PBEsol run on Br1 Cl1 O4 Sb2 Sr2 (Pm), m/n superlattice, m = 1, n = 1 finished: electron band mass = 0.91 m_0
PBEsol run on Au1 Cu2 (Cmcm) finished: cell volume per atom = 13.5 Å³ per atom